DFT results

We ran r2SCAN on cubic ZrFe₄Sb (F-43m) and found that its electrons per atom (filled shells, Sb 5p) is 3.7 and its band centre from the Fermi level (filled shells, Sb 5p) is -4.51 eV.